At the B3LYP-D4/C-PCM with 12 explicit outer waters level, [Ni(OH)2(H2O)4]⁰(aq) (geometry: octahedral, multiplicity: 3) shows a mean bond length from Ni to hydroxide of 2.050 Å, a mean bond length from Ni to water of 2.148 Å, a mean number of hydrogen bonds donated to the outer waters of 8 and a mean number of hydrogen bonds accepted from the outer waters of 6.3.
According to transition-state theory on optB88-vdW//r2SCAN+rVV10, HfI4 adsorbed on clean (0001) surface of ruthenium (surface cell area 1.01 nm²) (remark: not checked against measurements) has a Arrhenius activation energy of molecular desorption (250 °C) of 4.57 eV, a log10 of the rate constant of molecular desorption in s⁻¹ (150 °C) of -36.9, a log10 of the rate constant of molecular desorption in s⁻¹ (250 °C) of -26.5, a log10 of the rate constant of molecular desorption in s⁻¹ (350 °C) of -19.4 and a log10 of the rate constant of molecular desorption in s⁻¹ (450 °C) of -14.3.
At the HSE06-D3(BJ)//r2SCAN+rVV10 level, the reaction Ti* + 4 F* + 3 SiCl4(g) → Ti vacancy + TiFCl3(g) + 3 SiFCl3(g) at a top Ti atom (originally bonded to 4 O and 2 F) on fluorinated anatase TiO2(101), with 10.3 F per nm² (1.16 nm² cell) (remark: r2SCAN+rVV10 missed its lab check on which materials etch) shows an overall reaction energy per atom removed of 2.84 eV.
According to r2SCAN+rVV10, octafluorocyclobutane adsorbed on bare NiSi(010), in the setting Pnma, whose b is the shortest axis (coverage 0.89 per nm², intact) (remark: the thin slab distorts; the surface is metastable, as it has a lower form; at best metastable, as a reacted form is lower in r2SCAN+rVV10) has a shortest nonbonded distance from adsorbate F to surface Ni of 3.19 Å and a largest change in C-F bond length on adsorption of 0.010 Å.
At the r2SCAN+rVV10 level, the band of the Ga-N stretch of NH2 bonded to Ga (mixed with the torsion of NH2 bonded to Ga; motion of the slab's own bonds; 10 modes per cell) on GaN(0001), with NH2 on three in four of the top Ga atoms and NH3 on the rest (1.0 nm² cell) (remark: not checked against measurements; the slab has an unscreened polarization field) shows an infrared intensity (per cell, field normal to the surface) of 100 km/mol.
At the HSE06//r2SCAN+rVV10 level, initially adsorbate-free monoclinic HfO2(001) (restructured, HF uptake of 11.4 molecules nm⁻²) (1.05 nm² supercell) (remark: a rebuilt layer, which a real surface needn't reach) shows a shift of the vacuum level from the unmodified surface (against the potential deep in the slab) of -1.04 eV.
At the ωB97X-D3(BJ) level, gaseous MoH(SiH3O)F4 shows a dipole moment of 1.31 D.
At the scalar-relativistic CCSD(T) level, the isolated neutral S–Rh diatomic system (lowest electronic state found, relative to the separated-atom limit) (remark: not checked against measurements) shows an interaction energy (0.7 Å apart) of 457.6 eV, an interaction energy (0.8 Å apart) of 281.5 eV, an interaction energy (0.9 Å apart) of 168.3 eV, an interaction energy (1 Å apart) of 100.1 eV, an interaction energy (1.1 Å apart) of 59.77 eV and an interaction energy (1.2 Å apart) of 35.51 eV.